{"compound": "splitting of Ru(CO)2* into Ru(CO)* and CO* on the (0001) face of ruthenium with preadsorbed oxygen at 11.8 × 10¹⁴ cm⁻²", "system": "surface cell area 1.02 nm²", "method": "harmonic transition-state theory on RPBE//rev-vdW-DF2", "remark": "the barrier may be too high, as the path starts above the reactants' lowest state; the saddle has no imaginary mode on a rigid slab; the barrier may be too low, as DFT didn't follow the whole path", "base-10 logarithm of the forward reaction rate constant in s⁻¹ at 200 °C": 2.0, "base-10 logarithm of the forward reaction rate constant in s⁻¹ at 300 °C": 3.8, "base-10 logarithm of the forward reaction rate constant in s⁻¹ at 400 °C": 5.1, "log10(k_rev/s⁻¹) at 300 °C, per site at unit coverages": 1.9}